Calculated properties

- Cu3 O4 Sr1 (#123): r2SCAN meta-GGA net magnetic moment μ 0.00 μ_B/atom
- Ag3 F7 Ni2 (#44): r²SCAN+U net magnetic moment μ 0.00 μ_B/atom
- CsAuO2 (Pmmm): r2SCAN meta-GGA net magnetic moment μ 0.00 μ_B/atom
- Si6 Sr2 Y1 (#141): r2SCAN meta-GGA net magnetic moment μ 0.00 μ_B/atom
- B2 Mn1 O4 (#82): HSE06 hybrid DFT net magnetic moment μ 0.00 μ_B/atom
- Br3 Cu3 Mo4 Te8 (#146): r2SCAN meta-GGA net magnetic moment μ 0.00 μ_B/atom
- vacancy-ordered double perovskite Rb2TiI6: r²SCAN+rVV10 net magnetic moment μ 0.00 μ_B/atom
- Cs2MnF4 (cesium tetrafluoromanganate(II)) (#139): r²SCANh net magnetic moment μ 0.00 μ_B/atom
- monoclinic silver antimony disulfide (#15): DFT (PBE) net magnetic moment μ 0.00 μ_B/atom
- Cs2TcBr5 (P4/mmm): r²SCAN+rVV10 net magnetic moment μ 0.00 μ_B/atom
- Ca2 Mn1 O6 Sn1 (#14): r²SCAN+U net magnetic moment μ 0.30 μ_B/atom
- Ir2 S3 Sn3 (#148): r²SCAN+rVV10 net magnetic moment μ 0.00 μ_B/atom
- Be2 C2 U1 (#164): r2SCAN meta-GGA net magnetic moment μ 0.00 μ_B/atom
- La1 Te4 Tl1 (#125): r²SCAN+rVV10 net magnetic moment μ 0.00 μ_B/atom
- MnCl3 (manganic chloride) (#148): r²SCAN+U net magnetic moment μ 1.00 μ_B/atom
- Li1 O6 Y1 Zr2 (#26): r2SCAN meta-GGA net magnetic moment μ 0.00 μ_B/atom
- ZrP2O7 (zirconium(IV) pyrophosphate) (#148): r²SCAN+U net magnetic moment μ 0.00 μ_B/atom
- beta-selenious anhydride: r²SCAN+rVV10 net magnetic moment μ 0.00 μ_B/atom
- Ca2 O6 Sb1 Y1 (#148): HSE06 hybrid DFT net magnetic moment μ 0.00 μ_B/atom
- V2O3(OH) (Pm): r²SCAN+U+rVV10 net magnetic moment μ 0.43 μ_B/atom
- RbYW2O8 (C2/c): HSE06 hybrid DFT net magnetic moment μ 0.00 μ_B/atom
- Cr2 K1 O8 Si2 (#12): r2SCAN meta-GGA (remark: the magnetic order is undecided) net magnetic moment μ 0.38 μ_B/atom
- Cu1 Fe3 O6 (#7): r2SCAN meta-GGA net magnetic moment μ 0.00 μ_B/atom
- Zn4MnS5 (P3m1): r2SCAN meta-GGA net magnetic moment μ 0.00 μ_B/atom
- B2 O6 V3 (#58): r2SCAN meta-GGA net magnetic moment μ 0.00 μ_B/atom
- Bi1 Fe1 Pb1 S4 (#2): r2SCAN meta-GGA net magnetic moment μ 0.00 μ_B/atom
- Ni5CuGaGe (Pmm2): r2SCAN meta-GGA net magnetic moment μ 0.00 μ_B/atom
- Li2WO4-IV (C2/c): HSE06 hybrid DFT net magnetic moment μ 0.00 μ_B/atom
- ThFeGe (I41md): r2SCAN meta-GGA net magnetic moment μ 0.00 μ_B/atom
- EuIr4In2Ge4 (I-42m): r2SCAN meta-GGA net magnetic moment μ 0.00 μ_B/atom
- Be2 La1 Pt2 (#70): r2SCAN meta-GGA net magnetic moment μ 0.00 μ_B/atom
- Al7 Ga5 O18 (#1): r2SCAN meta-GGA net magnetic moment μ 0.00 μ_B/atom